Simulation summary

Task: estimate the DFT-HSE06 result for the (11-20) surface of KIrS2 (R-3m) (5.6 Å film).
Answer: theoretical band gap 0.00 eV

Q: What does DFT (LDA) give for a neutral missing Al atom in AlCu2Y3 (No. 123) (24-atom supercell)?
A: The density of states within about 0.4 eV of the Fermi level is 0.854 states/eV per atom.

Q: What does vdW-DF2 give for Li on the Si site in Heusler FeCo2Si (1 in every 8 substituted)?
A: The density of states within about 0.4 eV of the Fermi level is 0.960 states/eV per atom, the spin polarisation near the Fermi level is -57.92 %, the net spin moment of the cell is 42.76 μB and the largest spin moment on one atom is 2.778 μB.

Q: What does DFT-r2SCAN give for a neutral missing Sc atom in Zn4RhSc (No. 216) (pure-element reservoirs, 24-atom supercell)?
A: The formation energy is 4.20 eV.

Task: estimate the TM result for the (110) surface of IrRuMnNb (No. 216) (8.7-Å-thick slab) (remark: doubtful: it includes the strain energy of another functional's geometry).
Answer: surface energy 2.77 J/m²

Q: What does DFT-r2SCAN give for Ga6Zn2Fe (No. 189)?
A: The density is 7.197 g/cm³, the mean distance to the nearest neighbour is 2.526 Å, the lattice constant a is 7.025 Å, the lattice constant c is 3.266 Å and the mean distance from Ga to its 8 nearest neighbours is 2.715 Å.

Task: estimate the DFT-r2SCAN result for Li2Pt2La4In7Mg (No. 1).
Answer: density 7.676 g/cm³, mean distance to the nearest neighbour 2.879 Å, lattice constant a 5.961 Å, lattice constant b 8.841 Å, lattice constant c 8.844 Å and mean distance from Mg to its 12 nearest neighbours 3.250 Å

Q: What does PET-OMat-S+D3(BJ) (machine-learned potential) give for Sr2In4O7N (P1) (far pair)?
A: The interaction energy of the pair (negative for attraction) is 0.076 eV.

Task: estimate the DFT-HSE06 result for a neutral missing O atom in Sc8C3O (No. 166) (pure-element reservoirs, 48-atom supercell) (remark: doubtful: it includes the strain energy of another functional's geometry).
Answer: formation energy 6.63 eV

Q: What does r2SCAN+SOC give for Mg on the Sn site in Sn2Al4Ca3 (No. 157) (1 in every 6 substituted)?
A: The density of states within about 0.4 eV of the Fermi level is 0.354 states/eV per atom.

Task: estimate the DFT (LDA) result for the (10-10) surface of BaV2CoO8 (P-3) (4.5 Å film).
Answer: ionization potential 7.04 eV

Task: estimate the DFT-HSE06 result for a neutral missing Ga atom in Ga2In3P2Sb3 (No. 5) (30-atom supercell).
Answer: theoretical widest gap near the Fermi level 0.553 eV and theoretical gap between filled and empty levels 0.000 eV

Task: estimate the WC result for the (010) surface of TaBiO4 (No. 8) (7.9-Å-thick slab) (remark: doubtful: it includes the strain energy of another functional's geometry).
Answer: surface energy 0.59 J/m²

Q: What does DFT-PBEsol give for a neutral missing Zn atom in GaZnFe2 (No. 123) (pure-element reservoirs, 32-atom supercell)?
A: The formation energy is 1.29 eV.

Q: What does DFT-HSE06 give for the (110) surface of ScCrO4 (I41/amd) (4.8 Å film)?
A: The ionization potential is 7.33 eV.

Task: estimate the DSH result for NbLaBa2O6 (No. 148).
Answer: theoretical widest gap near the Fermi level 5.561 eV and theoretical gap between filled and empty levels 5.561 eV

Q: What does DFT-PBEsol give for B1 PuTe?
A: The density of states within about 0.4 eV of the Fermi level is 3.406 states/eV per atom, the spin polarisation near the Fermi level is 92.98 % and the largest spin moment on one atom is 5.234 μB.

Task: estimate the DFT-PBEsol result for the (010) surface of Al2Cu (P21/m) (5.6 Å film).
Answer: surface energy 1.15 J/m²

Task: estimate the DFT-r2SCAN result for a neutral Ba-on-Mn antisite in Ba2MnZn2As2O2 (I4/mmm) (36-atom cell, from the pure elements).
Answer: formation energy -0.17 eV

Task: estimate the PET-OMat-S (machine-learned potential) result for Fe on the Mn site in MnSc2S4 (No. 12) (1 in every 4 substituted).
Answer: substitution energy 0.99 eV

Task: estimate the vdW-DF-cx result for the (10-10) surface of YSeF (P63/mmc) (3.5 Å film).
Answer: electron affinity 3.42 eV

Q: What does DFT-r2SCAN give for CaKClBr2 (No. 63)?
A: The formation energy is -2.41 eV per atom.

Q: What does DFT (LDA) give for Nb on the As site (3-fold site) in As2Se3 (No. 12) (1 in every 12 substituted) (remark: doubtful: it includes the strain energy of another functional's geometry)?
A: The substitution energy is -0.23 eV.

Q: What does HISS give for the (100) surface of GaSc3Y2N6 (No. 12) (6.9-Å-thick slab) (remark: doubtful: it includes the strain energy of another functional's geometry)?
A: The surface energy is 0.92 J/m².